- alpha-Al₂O₃ (R3̄c), nearest-neighbor Cl_O–Vac_Al pair, in its lowest form at each charge: r2SCAN (remark: not checked against measurements) charge-state -1 relaxation volume, Fermi level pinned to the valence band edge 9.1 Å3, V_rel (q = -1, E_F = CBM) 1.1 Å3
- ZrSSe(S-Zr-Se)/SnSe₂, halfway between AbC AbC and AbC BcA, ZrSSe on top and its atoms listed from the bottom, sites lettered from the bottom, anions in capitals, strained to a common lattice: r2SCAN+rVV10 (remark: not checked against measurements) total energy relative to the AbC AbC-stacked bilayer 19.87 meV per unit cell, d_int (distance between the layers' facing atomic planes) 3.221 Å, electrostatic potential difference (vacuum above minus vacuum below) -90.6 mV